Simulation summary

Crystal  System  Theory  Remark  Stable charge state q at E_F = E_V (amorphous ZrO2) [e]  Equilibrium charge state at E_F = E_C in a-ZrO2 [e]
interstitial H near the a-ZrO2/a-Al2O3 interface  z = 0.6 Å into a-Al2O3 (z = 0 at interface 1), nearest bonded atoms 1 O at q = +1 and 2 Zr at q = -1  TASK  one site in one model; shallow levels aren't counted  1  -1